Compound	Space group	System	Functional	Remark	Defect formation energy [eV]
OsTlO3	R-3	neutral Tl-on-Os antisite, 40-atom cell, from the pure elements	r²SCAN	-	-0.43
cadmium mercury zinc sulfide Cd3HgZn4S8	Pm	neutral V_Cd (site 1 of 3), 32-atom supercell, referenced to the pure elements	PBEsol+D3	-	3.63
Hf3MoFe8	Cm	neutral Fe vacancy (site 2 of 4), 36-atom cell, from the pure elements	BEEF-vdW	doubtful: it includes the strain energy of another functional's geometry	2.53
Ag2Al intermetallic	P-62m	neutral Al_Ag (12-fold site), Al-rich case, periodic cell with 27 atoms	HSE06	doubtful: it includes the strain energy of another functional's geometry	0.45
cesium lithium magnesium sulfide CsLiMgS2	I-4m2	neutral V_Cs, 25-atom supercell, referenced to the pure elements	r²SCAN	-	4.15
actinium oxychloride	P4/nmm	neutral V_Cl, 24-atom supercell, referenced to the pure elements	PBEsol	-	4.42
tin platinum selenide SnPtSe4	P-3m1	neutral V_Pt, 48-atom supercell, referenced to the pure elements	r2SCAN+D3(BJ)-ATM	doubtful: it includes the strain energy of another functional's geometry	3.45
Mg2YAg intermetallic	Cmcm	neutral Y_Mg, 32-atom supercell, referenced to the pure elements	r²SCAN	-	0.61